Calculated properties

In experiments on ZrS2 (P-3m1), the band gap is 1.82 eV. At the DD-PBE0 level, ZrS2 (space group R-3m) shows a computed energy band gap of 1.7 eV. At the MACE-MPA-0 (machine-learned potential) level, hexagonal ScAuGe (scandium gold germanide) (space group P6$_{3}$mc) (uniaxially strained by +1% along [11-20]) shows an energy relative to the unstrained structure of 0.562 meV atom⁻¹ and an axial stress under uniaxial loading (tensile positive) of 0.962 GPa. At the PBEsol+SOC level, L10 TaIr shows an average DOS within approximately ±0.2 eV of the Fermi level of 0.759 states/eV per atom and a Fermi-surface average of v$_{F}$ of 6.092 10⁵ m/s. According to PET-OMAD-S (machine-learned potential), rhombohedral intermetallic La$_{4}$Mg$_{3}$Ga (space group R-3m) (under 1 GPa) has a lowest zone-center optical phonon frequency (negative if imaginary) of 40.40 cm⁻¹. At the DFT (LDA) level, tetragonal intermetallic Rh$_{2}$Cu$_{3}$ (space group I4/mmm) shows an average DOS within approximately ±0.2 eV of the Fermi level of 1.422 states/eV per atom and a max. atomic spin moment m$_{s}$ of 0.000 μB. At the DFT-PBEsol level, rhombohedral Zn$_{3}$S$_{2}$Te (space group R3m) shows a hole eff. mass (directional harmonic avg.) of 0.246 m_0, a Voigt–Reuss–Hill shear modulus of 29.14 GPa, a polycrystalline Young's modulus (Hill) of 76.07 GPa, a c$_{11}$ of 106.5 GPa and a c$_{12}$ of 45.75 GPa. At the DFT (r2SCAN) level, rhombohedral intermetallic BaPt$_{3}$ (space group R-3m) shows a mean atomic volume of 25 Å³ per atom. At the DFT-PBEsol level, SrGaH5 (space group P21) shows a mean atomic volume of 11 Å³ per atom. According to hybrid DFT (HSE06), tetragonal CuScTe$_{2}$ (copper scandium telluride) (space group I-42d) has an electron effective mass m* of 1.12 m_0. At the DFT (LDA) level, Ni3Au3Ag2 (space group Fmm2) shows a computed energy band gap of 0.0 eV. At the DFT (r2SCAN) level, rhombohedral SrTiF$_{6}$ (strontium fluorotitanate) (space group R-3m) ((0001) biaxial strain, ε = -2.25%) shows an energy relative to the unstrained structure of 6.920 meV atom⁻¹ and a mean in-plane stress (negative in compression) of -4.116 GPa. According to WC, orthorhombic intermetallic Mo$_{3}$Nb (space group Cmcm) has an average DOS within approximately ±0.2 eV of the Fermi level of 0.478 states/eV per atom. At the HISS level, Heusler TiCu$_{2}$Al ((110) biaxial strain, ε = +2%) shows an average DOS within approximately ±0.2 eV of the Fermi level of 0.332 states/eV per atom, a Fermi-surface average of v$_{F}$ of 6.499 10⁵ m/s, an energy relative to the unstrained structure of 9.183 meV atom⁻¹ and a mean in-plane stress (negative in compression) of 5.168 GPa. At the TASK level, tetragonal HfCl$_{4}$ (hafnium(IV) chloride) (space group I4$_{1}$/amd) shows a computed energy band gap of 4.1 eV. At the SevenNet-0 (machine-learned potential) level, ScAuAg2 (space group P4mm) shows a formation energy from the elements of -0.4 eV per atom. According to BEEF-vdW, monoclinic Lu$_{3}$S$_{4}$ (lutetium sulfide) (space group C2/m) has an average DOS within approximately ±0.4 eV of the Fermi level of 0.240 states/eV per atom.